PET-OMat-S (machine-learned potential) predicts that Mg2Cd4Te3Se3 (space group P1, triclinic) has a shear sound speed (polycrystalline) of 1.714 km s⁻¹ and a Debye temperature ΘD from the average sound velocity of 180.2 K. BEEF-vdW gives a (10-10) slab of TiTa2Mo6 (space group P-31m, trigonal) (film 13.3 angstroms in thickness) an electron work function of 4.72 eV.